Computed values

crystal, symmetry, method, result
lanthanum yttrium iridium oxide (LaYIrO₅), C2/m, r2SCAN, largest atom-resolved magnetic moment 0.37 μ_B; saturation magnetisation μ_0M_s 0.00 T; ferromagnetic stabilization energy relative to the lowest competing magnetic order -62 meV per magnetic atom
HfTiCrMn₃ intermetallic, R3̄m, r2SCAN, largest atom-resolved magnetic moment 2.61 μ_B; saturation magnetisation μ_0M_s 0.43 T; absolute value of the spin polarization at EF 27 %